First-principles data

amorphous ternary oxide containing gallium and zinc in a mole ratio of 5 to 1, Ga atom (bonded to 4 O; 3.99 Å from the defect) at an O vacancy (charge +2; the missing O was bonded to 3 Ga; nearest metals Ga at 1.9 Å, Ga at 2.2 Å, Ga at 2.3 Å, Ga at 3.0 Å and Ga at 3.5 Å)
functional: DFT (r2SCAN)
remark: not checked against measurements; a learned potential made the glass; without the cell's charged background, about 0.2 eV higher per unit of positive charge; with the core hole its sign may differ
initial-state Ga 1s binding energy relative to the average for gallium in the defect-free film: 0.14 eV
Ga 1s binding energy shift without final-state effects, relative to the same atom in the absence of the defect: 0.41 eV